{"compound": "interstitial hydrogen close to the interface of SiO₂ with the (001) face of silicon (model 3)", "system": "0.5 Å into the amorphous SiO2 from interface 1, bonded to 1 Si at charge +1, bonded to 1 Si at charge -1", "method": "HSE06 hybrid DFT", "remark": "one site in one model; one charge is only metastable; this method missed its lab check; includes rebonding", "mass-weighted displacement ΔQ between the charge states (+1/-1) [amu^½ Å]": 12.0}
{"compound": "monoclinic HfO₂", "space_group": "P2₁/c, #14", "system": "Se_O center, on the O site with 3 Hf neighbours at a mean 2.08 Å, net spin 0 μB at charge +4 and 1 μB at charge +3, in a metastable form at charge +4", "method": "HISS", "remark": "it has rearranged away from the named sites; one charge is never the lowest (negative U)", "mass-weighted displacement ΔQ between the charge states (+4/+3) [amu^½ Å]": 4.96, "largest displacement of an atom between the charge states (+4/+3) [Å]": 0.51}
{"compound": "β-Si₃N₄", "system": "Fe_Si center, net spin 5 μB at charge -1 and 4 μB at charge -2", "method": "HISS", "mass-weighted displacement ΔQ between the charge states (-1/-2) [amu^½ Å]": 0.73, "largest displacement of an atom between the charge states (-1/-2) [Å]": 0.07}
{"compound": "diamond cubic Si", "space_group": "Fd-3m", "system": "Zn on Si's site next to interstitial H, net spin 1 μB at charge 0 and 0 μB at charge -1", "method": "DD-r2SCAN", "mass-weighted displacement ΔQ between the charge states (0/-1) [amu^½ Å]": 1.20, "largest displacement of an atom between the charge states (0/-1) [Å]": 0.07}